DFT-LDA gives GeSi3 [C2] a density of states within about 0.2 eV of the Fermi energy of 0.113 states/eV per atom.

WC predicts that the (001) face of FeB-type SiTi (d_slab = 5.0 Å) has a density of states within about 0.2 eV of the Fermi energy of 1.261 states/eV per atom.

PW91 predicts that rhombohedral AlAsInSb [R3m] (remark: doubtful) has a density of states within about 0.2 eV of the Fermi energy of 0.033 states/eV per atom.

DFT-LDA predicts that the (110) face of bcc W (d_slab = 11.2 Å) has a density of states within about 0.2 eV of the Fermi energy of 0.719 states/eV per atom.

DFT (PBEsol) predicts that the (110) surface of PdNiGeSi [Pmm2] (9.3 Å film) has a density of states within about 0.2 eV of the Fermi energy of 0.275 states/eV per atom.

DFT-LDA gives the (100) face of tetragonal AlSb (aluminum antimonide) [I-4m2] (d_slab = 8.2 Å) a density of states within about 0.2 eV of the Fermi energy of 0.479 states/eV per atom.

DFT (PBE) gives orthorhombic FeS (iron sulfide) [Pnma] a density of states within about 0.2 eV of the Fermi energy of 0.715 states/eV per atom.

r2SCAN meta-GGA predicts that the (110) face of orthorhombic La-Th-Zn compound LaTh3Zn2 [Fmm2] (d_slab = 7.3 Å) has a density of states within about 0.2 eV of the Fermi energy of 1.037 states/eV per atom.